Simulation summary

crystal; space group; system; method; remark; substitution energy E_sub [eV]
HfZrTiTe6; P3m1; Y(Hf) center, 1 in 4; rev-vdW-DF2; doubtful: it includes the strain energy of another functional's geometry; -0.76
Ca3Ir2Si4; C2/m; Ta substituting for Ca (8-fold site), 1 in 9; HSE06; -; 1.67
Hf2Nb2WC5; R3m; B(C) center (next to 3 Hf and 3 W), 1 in 20; r2SCAN; -; 0.15
Nb2Co8NiAl; P3m1; Fe substituting for Co (site 4 of 4), 1 in 24; PET-OMat-S (machine-learned potential); -; 0.00
KNa2PO3S; Cm; Se(S) center, 1 in 4; r2SCAN; -; 0.45
Ge3Zr2TiO9; P3; B(Ge) center (site 2 of 3), 1 in 9; LDA; doubtful: it includes the strain energy of another functional's geometry; 0.82
SrPdP; P6_3/mmc; S(P) center, 1 in 8; PET-MAD-S 1.6 (machine-learned potential); -; -0.86
PdAl2; Fm-3m; Pt substituting for Al, 1 in 32; r2SCAN+D3(BJ)-ATM+SOC; doubtful; 0.71
NiSeS; P213; Pd substituting for Ni, 1 in 8; r2SCAN+rVV10; -; 0.18
Hf2Cr3Si; P6_3/mmc; La(Hf) center, 1 in 12; SevenNet-0 (machine-learned potential); -; 2.24
Ga4Al3As7; P1; Zn(Ga) center (site 2 of 2), 1 in 8; MACE-MPA-0 (machine-learned potential); -; 0.42
K3YCl6; R-3; F(Cl) center, 1 in 18; PBEsol; -; -1.91
SrCO3; Imm2; B substituting for C, 1 in 8; HSE06; -; -0.15
delafossite ScCuO2; R-3m; La(Sc) center, 1 in 13; vdW-DF3-opt2; doubtful: it includes the strain energy of another functional's geometry; 1.35
ZrSeTe; Cm; As(Te) center (site 1 of 4), 1 in 12; r2SCAN+D3(BJ); -; 1.06
ordered HgS0.4Te0.6; F222; Bi(Te) center (site 1 of 2), 1 in 9; SOGGA; -; 1.13
CsLi2BaBr5; P4/mmm; Rb(Ba) center, 1 in 4; r2SCAN; -; 4.46
PdSn5; Fmmm; Zn(Pd) center, 1 in 4; r2SCAN+rVV10; doubtful; 1.31
BaPtSi3; I4mm; Au(Pt) center, 1 in 5; PBEsol; -; 1.12
tetragonal InTe; I4/mcm; Bi substituting for In (4-fold site), 1 in 16; OFR2; doubtful: it includes the strain energy of another functional's geometry; 1.07
Ta4CuTe4Se4; I-4m2; W(Ta) center, 1 in 8; HSE06; -; 0.63
ScZrRh2; P4/mmm; Ti substituting for Sc, 1 in 8; r2SCAN; -; 0.81
Hf5Te4; I4/m; P(Te) center, 1 in 12; HSE06; -; -0.45
Ru2PtCuAl2; P4/mmm; Zn substituting for Pt, 1 in 4; r2SCAN; -; 1.57